hybrid DFT (HSE06) predicts that KMg4P3 (space group R-3m) has a calculated lowest direct bandgap of 2.17 eV.
r2SCAN+rVV10 predicts that CsTlTe2 (space group I-4m2) has a calculated lowest direct bandgap of 0.35 eV.
DFT-PBE gives γ-Na2Ti3Cl8 a calculated lowest direct bandgap of 0.47 eV.
r2SCAN+U gives NaNi2InF8 (space group C2/m) a calculated lowest direct bandgap of 4.23 eV.
hybrid DFT (HSE06) gives TiO2 (space group Imma) a calculated lowest direct bandgap of 4.73 eV, a density of 2.40 g/cm3 and a decomposition energy ΔE_d (compound minus competing phases) of 47 meV atom⁻¹. As measured, TiO2 (anatase, I41/amd) has a smallest direct gap of 3.5 eV. As measured, TiO2 (tetragonal) has a density of 4.27 g/cm³.
hybrid DFT (HSE06) predicts that K3PO4 (space group I-42m) has a calculated lowest direct bandgap of 5.57 eV.
hybrid DFT (HSE06) gives Cs2Au3P2H (space group R-3m) a calculated lowest direct bandgap of 2.28 eV.
HSEsol gives BaMgI4 (space group P21/c) a calculated lowest direct bandgap of 4.53 eV, a density of 4.38 g/cm3 and a decomposition energy ΔE_d (compound minus competing phases) of 58 meV atom⁻¹.
hybrid DFT (HSE06) predicts that Sr3SCl4 (space group P3m1) has a calculated lowest direct bandgap of 5.30 eV.
DFT (r2SCAN) gives Tl3Fe5O9 (space group P-1) a calculated lowest direct bandgap of 1.14 eV.
r2SCAN+U gives MnAl2Cl8 (space group C2/m) a calculated lowest direct bandgap of 5.08 eV.
hybrid DFT (HSE06) predicts that BaHgBO3 (space group C2/m) has a calculated lowest direct bandgap of 3.86 eV.
hybrid DFT (HSE06) predicts that Au2AsS2 (space group C2/m) has a calculated lowest direct bandgap of 1.76 eV.
r2SCANh gives TlAg2PS4 (space group I-42m) a calculated lowest direct bandgap of 2.89 eV, a density of 5.27 g/cm3 and a decomposition energy ΔE_d (compound minus competing phases) of -7 meV atom⁻¹.
hybrid DFT (HSE06) predicts that BaAg2TiSe4 (space group Ama2) has a calculated lowest direct bandgap of 2.15 eV.
hybrid DFT (HSE06) predicts that Mg2AsN3 (space group Cmc2_1) has a calculated lowest direct bandgap of 4.29 eV, a density of 3.85 g/cm3 and a decomposition energy ΔE_d (compound minus competing phases) of -87 meV atom⁻¹.